Crystal & Symmetry & Functional & Formation energy [eV atom⁻¹] \\
\hline
PbS$_6$Ta$_2$ & C2/m, #12 & PBE+D3(BJ) & -0.9 \\
GeNi$_3$Si$_2$ & Pm, #6 & r2SCAN meta-GGA & -0.3 \\